WC predicts that GeSi3C3Sn (space group Cm) has a calculated band gap of 0.0 eV.

DFT (PBEsol) gives Au2Mn (space group Immm) a density of states within about 0.2 eV of the Fermi level of 0.312 states/eV per atom, a mean Fermi velocity of 8.073 10⁵ m/s, a spin polarisation near the Fermi level of -0.34 % and a largest spin moment on one atom of 3.866 μB. Measurements on Au2Mn (tetragonal, I4/mmm) find an ordered moment of 3.04 μB (for Mn, 290 K).